compound; symmetry; method; remark; E_form [eV atom⁻¹]
Ni7Al2Ge2; P-6m2; r2SCAN; doubtful: it includes the strain energy of another functional's geometry; -0.35
ordered Zr0.25Ti0.75Si; Pmm2; PET-OMAD-S (machine-learned potential); -; -0.60
PdAu2Cu3Sn2; Pm; PBE; -; -0.11
NbPF; Cmmm; LDA; doubtful: it includes the strain energy of another functional's geometry; -1.30
ZrTaSi2; Pmm2; MS2; doubtful: it includes the strain energy of another functional's geometry; -0.28
LaSiGeNbO8; I-4m2; LDA; -; -2.85
TiNbC2; P4/mmm; r2SCAN; -; -0.90
Ti3Ta2Cu5; P3m1; LDA+SOC; doubtful: it includes the strain energy of another functional's geometry; 0.18